Simulation summary

We ran r²SCAN+rVV10 on HfMoSe3Te (space group Pm) and found that its Mo-site bond length averaged over the 6 nearest neighbours is 2.649 Å.
We ran r²SCAN on Mo3Se2S2 (space group C2/m) and found that its Mo-site bond length averaged over the 6 nearest neighbours is 2.531 Å.
When SnMoS4 (space group P2/m) is calculated with r²SCAN+rVV10, the Mo-site bond length averaged over the 6 nearest neighbours is 2.429 Å.
We ran PBEsol on CrMoN2 (space group Cm) and found that its Mo-site bond length averaged over the 6 nearest neighbours is 2.124 Å.